| Formula | Symmetry | Case | Theory | Remark | Result |
|---|---|---|---|---|---|
| ScIr$_{6}$Si$_{4}$ | No. 187 | neutral Ir monovacancy (4-fold site), supercell size: 33 atoms, reference: pure elements | OFR2 | doubtful: it includes the strain energy of another functional's geometry | ΔE$_{f}$ 1.5 eV |
| HfVS$_{2}$Se$_{2}$ | No. 8 | atomically thin sheet, 2-layer | rVV10 | - | cleaving energy 0.4 J/m^2 |
| (010) Pd$_{3}$Sb$_{2}$ surface | No. 72 | 5.4-Å-thick slab | DFT (PBEsol) | - | surface formation energy 0.8 J/m^2 |
| ordered Sr$_{0.75}$Ca$_{0.25}$F$_{2}$ | No. 139 | Na substituting for Ca, substituted fraction x = 1/4 | N12 | doubtful: it includes the strain energy of another functional's geometry | substitution energy 7.0 eV |
| FrCuO$_{2}$ | No. 63 | - | DFT (PBEsol) | - | bulk modulus K 33 GPa |
| LaPdP | P63/mmc | (11-20) surface, 8.5 Å film | r2SCAN+SOC | doubtful: it includes the strain energy of another functional's geometry | surface formation energy 1.3 J/m^2 |
| (100) Ga$_{4}$AlN$_{3}$P$_{2}$ surface | No. 5 | 7.7-Å-thick slab | vdW-DF3-opt2 | doubtful: it includes the strain energy of another functional's geometry | surface formation energy 1.8 J/m^2 |
| Al$_{12}$Si | No. 204 | - | DFT (r2SCAN) | doubtful | DOS within ~0.4 eV of E$_{F}$ 0.411 states/eV per atom |
| Hf$_{2}$Co$_{2}$Zn | No. 71 | - | mBEEF | - | calculated energy gap 0.0 eV |
| AuCu$_{3}$Sn$_{2}$Bi$_{2}$ | No. 156 | neutral Bi monovacancy (next to 3 Au and 3 Cu), supercell size: 32 atoms, reference: pure elements | DFT (PBEsol) | - | ΔE$_{f}$ 1.3 eV |
| (001) Pd$_{2}$Au$_{3}$In$_{2}$ surface | No. 12 | 13.2-Å-thick slab | vdW-DF-C09 | doubtful | DOS within ~0.2 eV of E$_{F}$ 0.323 states/eV per atom |
| (10$\bar{1}$0) Mn$_{2}$AlO$_{6}$ surface | No. 162 | 8.1-Å-thick slab | DFT (r2SCAN) | - | surface formation energy 2.1 J/m^2 |
| (010) IrP$_{2}$ surface | No. 14 | 5.8-Å-thick slab | r2SCAN+D3(BJ)-ATM | - | electron affinity 4.8 eV |
| Ge4S2SeTe | R3m | - | PET-OMat-S (machine-learned potential) | - | volume 24 Å³ per atom |
| Rh$_{3}$NiAl$_{6}$ | No. 156 | - | vdW-DF2 | - | DOS within ~0.2 eV of E$_{F}$ 0.499 states/eV per atom |
| (100) YNiGe$_{2}$ surface | No. 63 | 10.1-Å-thick slab | MACE-MPA-0 (machine-learned potential) | - | surface formation energy 1.2 J/m^2 |
| Hf$_{5}$CN$_{4}$ | No. 139 | - | PET-OMAD-S (machine-learned potential) | - | volume 12 Å³ per atom |
| V$_{2}$Sn | No. 139 | - | DFT (PBEsol) | - | DOS within ~0.2 eV of E$_{F}$ 0.671 states/eV per atom; mean magnitude of the group velocity on the Fermi surface 3.285 10⁵ m/s |
| K$_{2}$NiO$_{2}$ | - | (110)-oriented film, thickness of about 11 Å, with substitution of the outermost Ni by Fe | DFT (r2SCAN) | - | electron affinity 2.4 eV |
| (001) Pd$_{2}$In surface | No. 62 | 16.5-Å-thick slab | optPBE-vdW | doubtful: it includes the strain energy of another functional's geometry | surface formation energy 1.2 J/m^2 |
| PdCd | P4/mmm | (110) surface, 10.6 Å film | mBEEF | doubtful: it includes the strain energy of another functional's geometry | surface formation energy 1.0 J/m^2 |
| (110) ordered Hf$_{2.5}$Zr$_{0.5}$Co$_{2}$ surface | No. 123 | 4.4-Å-thick slab | PET-OMat-S (machine-learned potential) | - | surface formation energy 1.4 J/m^2 |
| hexagonal Pd$_{2}$Si | - | Re substituting for Si (site 2 of 2), 16.7% Re substitution | rev-vdW-DF2 | - | DOS within ~0.4 eV of E$_{F}$ 0.414 states/eV per atom |
| La$_{2}$Ni$_{3}$PdAu$_{3}$ | No. 8 | - | DFT (PBEsol) | - | volume 17 Å³ per atom |